crystal; symmetry; functional; remark; density of states within about 0.4 eV of the Fermi energy [states/eV per atom]
CrAl5; P6322; TPSS; -; 0.302
Ca6Ni3Pd2Rh; Immm; BLYP; -; 0.538
Zr5VN6; P-3m1; HISS; "not the ground state; doubtful"; 0.319
PdPtAuCu2; Cm; DFT-HSE06; -; 0.278